{"compound": "KUF6(11-20) surface", "space_group": "R-3, no. 148", "system": "11.5 Å slab", "method": "PBEsol+SOC", "surface energy γ [J/m²]": 0.05}
{"compound": "Mg6In2N", "space_group": "P4/mmm, no. 123", "system": "neutral Ne in an interstitial position (Ne_{i}), calculated in a cell of 36 atoms", "method": "r²SCAN+D3(BJ)", "average DOS within approximately ±0.4 eV of the Fermi level [states/eV per atom]": 0.293}
{"compound": "RhNi", "space_group": "I41/amd", "system": "neutral Rh vacancy, 36-atom cell", "method": "HSE06", "average DOS within approximately ±0.4 eV of the Fermi level [states/eV per atom]": 0.887}
{"compound": "CaPd4Al6", "space_group": "P-6m2, no. 187", "system": "neutral Al vacancy (VAl) (12-fold site), vs. pure elements, 33 atoms/cell", "method": "BEEF-vdW", "remark": "doubtful: it includes the strain energy of another functional's geometry", "E_f [eV]": 1.52}
{"compound": "GeSiS3", "space_group": "P21/c", "system": "sheet, 2 layers", "method": "rVV10", "calculated direct gap Eg,dir [eV]": 2.092}
{"compound": "IrCuZn6", "space_group": "Pmm2, no. 25", "system": "neutral Cu vacancy (VCu), calculated in a cell of 32 atoms", "method": "HSE06", "average DOS within approximately ±0.4 eV of the Fermi level [states/eV per atom]": 0.250}
{"compound": "CrAl2", "system": "(001) slab, thickness of about 12 Å, with substitution of the outermost Al by Mg", "method": "HSE06", "remark": "doubtful", "E_vac − EF [eV]": 3.94}
{"compound": "HgSb2", "space_group": "I41/amd, no. 141", "method": "HSE06", "remark": "doubtful", "average DOS within approximately ±0.2 eV of the Fermi level [states/eV per atom]": 0.301}
{"compound": "BaAg2CuF8", "space_group": "I-4, no. 82", "system": "neutral Cu self-interstitial (Cu_{i}), vs. pure elements, 24 atoms/cell", "method": "PBEsol", "remark": "doubtful: the cell, or its vacuum, may be too small for this result", "E_f [eV]": -1.04}
{"compound": "Ti2TaNbC3", "space_group": "R3m", "method": "HSE06", "average DOS within approximately ±0.2 eV of the Fermi level [states/eV per atom]": 0.422}
{"compound": "Ba2V3O9", "space_group": "P21, no. 4", "system": "Cr on the vanadium site (Cr_{V}) (site 3 of 3), sublattice concentration 1/6", "method": "r2SCAN", "cell spin magnetic moment [μB]": 3}
{"compound": "γ-trititanium pentoxide", "system": "F on the O site (FO) (site 1 of 3), sublattice concentration 1/20", "method": "HSE06", "remark": "doubtful: the average over energy may be far from the value at the Fermi level itself, and can even change the other way", "average DOS within approximately ±0.4 eV of the Fermi level [states/eV per atom]": 0.285}